Task: estimate the r2SCAN + spin-orbit coupling result for conduction electrons in K₂GeAs₂ [Ibam] (remark: The undoped crystal's own electrons and holes change the coefficient by 10 μV/K or more up to 10¹⁸ per cm³ at 900 K, and the second set's often at heavier doping and lower temperature too. Those values hang on the gap, and on giving electrons and holes the same relaxation time. r2SCAN usually makes a gap too narrow. HSE06 gives these bands a gap of 1.58 eV).
Answer: highest power factor over relaxation time (300 K) 12 ×10¹⁰ W/(m K² s), highest power factor over relaxation time (600 K) 31 ×10¹⁰ W/(m K² s) and highest power factor over relaxation time (900 K) 46 ×10¹⁰ W/(m K² s)

Task: estimate the r2SCAN+rVV10 result for TaNi2Te3 [P21/m].
Answer: nearest neighbours (Ni–Ni) 2.49 Å, nearest neighbours (Ni–Te) 2.51 Å and nearest neighbours (Ni–Ta) 2.62 Å

Q: What does r2SCAN give for orthorhombic Ga₂Se₃?
A: The powder d is 37.1 pm/V, the largest d with pump and harmonic polarised alike is 58.5 pm/V and the Miller ratio is 0.174 pm/V.

Task: estimate the r2SCAN+rVV10 result for CsCdAuS2 [Cmme].
Answer: rms displacement along one axis at 0 K (Cs) 0.052 Å, rms displacement along one axis at 0 K (Cd) 0.049 Å, rms displacement along one axis at 0 K (Au) 0.042 Å and rms displacement along one axis at 0 K (S) 0.057 Å

Task: estimate the r2SCAN result for TiMgCu₂Se₄ [I4̄2m].
Answer: powder d 78.4 pm/V, largest d with pump and harmonic polarised alike 107 pm/V and Miller ratio 0.122 pm/V

Task: estimate the r2SCAN+rVV10 result for ReO2F3 [P21/c].
Answer: highest phonon frequency 1080 cm-1, highest longitudinal phonon frequency at gamma 1080 cm-1, mean phonon frequency 376 cm-1, Debye temperature of the mean phonon frequency 721 K, widest phonon gap 283 cm-1 and zero point energy 69.9 meV/atom

Q: What does r2SCAN give for InAsO₄ [Pnma]?
A: The rms displacement along one axis at 0 K (In) is 0.036 Å, the rms displacement along one axis at 0 K (As) is 0.035 Å and the rms displacement along one axis at 0 K (O) is 0.059 Å.

Task: estimate the r2SCAN+U and HSE06 result for Ca2MoO4 [Pbca].
Answer: static permittivity 15